Calculated properties

We ran r²SCAN on Ca2Al2SiO7 (P21) and found that its per-axis rms displacement of Ca atoms from equilibrium at 0 K is 0.052 Å, its per-axis rms displacement of Al atoms from equilibrium at 0 K is 0.044 Å, its per-axis rms displacement of Si atoms from equilibrium at 0 K is 0.042 Å and its per-axis rms displacement of O atoms from equilibrium at 0 K is 0.058 Å.